Calculated properties

Within PBEsol on r²SCAN+rVV10 geometries, a free-standing (100) slab of cubic (Fm-3m) HfO₂ with 6 cation layers (25 Å² surface cell, 2 H₂O added to each of the top and bottom faces) (remark: the same calculation in r2SCAN+rVV10 missed its lab check; the film left that phase as it relaxed, and what it became depends on the search; the bare film was held to its symmetry) is found to have an energy of adsorption on the initially bare film, per H₂O (negative when energetically favoured) of -2.481 eV.
a free-standing (010) film of 6 cation layers cut from polar orthorhombic (Pca21) ZrO2 (polar axis c, with 1 × (3 O replaced by 2 N) on each face per 27 Å² cell) was studied in LDA on r²SCAN+rVV10 geometries (remark: not checked against measurements; the bare film is only metastable), where its ΔE_rxn for the bare film reacting with NH₃ to release H₂O, per 3 O exchanged for 2 N (negative = exothermic) equals 4.740 eV.